With PBEsol+DMFT, we obtain for V₆AgAu (space group Pm-3, #200) a largest local d moment surviving at long times in the paramagnet of 0.551 μB, an instantaneous d-shell moment (maximum over sites) of 2.012 μB and a m*/m_band of 1.540.
With PBEsol+DMFT, we obtain for HfMoVS6 (space group P312) a largest local d moment surviving at long times in the paramagnet of 0.968 μB, an instantaneous d-shell moment (maximum over sites) of 1.990 μB and a m*/m_band of 1.655.
With PBEsol+DMFT, we obtain for TaNi₇ (space group Fm-3m, #225) a largest local d moment surviving at long times in the paramagnet of 0.359 μB, an instantaneous d-shell moment (maximum over sites) of 1.056 μB and a m*/m_band of 1.751.
Calculations on Au₅Ni₄ (space group C2/m, #12) with PBEsol+DMFT yield a largest local d moment surviving at long times in the paramagnet of 0.432 μB, an instantaneous d-shell moment (maximum over sites) of 1.014 μB and a m*/m_band of 2.741.
With PBEsol+DMFT, we obtain for MnFe₃PtNi (space group Pmm2, #25) (at a pressure of 5 GPa) a largest local d moment surviving at long times in the paramagnet of 1.907 μB and an instantaneous d-shell moment (maximum over sites) of 2.465 μB.
With PBEsol+DMFT, we obtain for Hf3Mn2Pd (space group P4/mmm) (+2% biaxial strain in the (110) plane) a largest local d moment surviving at long times in the paramagnet of 0.313 μB, an instantaneous d-shell moment (maximum over sites) of 1.824 μB and a m*/m_band of 1.285.
With PBEsol+DMFT, we obtain for CrPb₄S₂Te₃ (space group I4mm, #107) a largest local d moment surviving at long times in the paramagnet of 4.195 μB and an instantaneous d-shell moment (maximum over sites) of 4.294 μB.
With PBEsol+DMFT, we obtain for PdAu2Sn4 (space group R-3m) a largest local d moment surviving at long times in the paramagnet of 0.021 μB, an instantaneous d-shell moment (maximum over sites) of 0.685 μB and a m*/m_band of 1.004.
Calculations on MgMnRu₄Ga₂ (space group P4/mmm, #123) (at a pressure of 7.5 GPa) with PBEsol+DMFT yield a largest local d moment surviving at long times in the paramagnet of 2.688 μB and an instantaneous d-shell moment (maximum over sites) of 3.044 μB.
With PBEsol+DMFT, we obtain for Ti₅Mo₆Cu (space group Immm, #71) a largest local d moment surviving at long times in the paramagnet of 0.165 μB, an instantaneous d-shell moment (maximum over sites) of 1.806 μB and a m*/m_band of 1.159.
Calculations on Mn₄Ni₅ (space group I4/mmm, #139) with PBEsol+DMFT (remark: not the ground state) yield a largest local d moment surviving at long times in the paramagnet of 3.598 μB and an instantaneous d-shell moment (maximum over sites) of 3.743 μB.
With PBEsol+DMFT, we obtain for Sc2Ti2CdSb (space group I4mm) a largest local d moment surviving at long times in the paramagnet of 0.626 μB, an instantaneous d-shell moment (maximum over sites) of 1.788 μB and a m*/m_band of 1.350.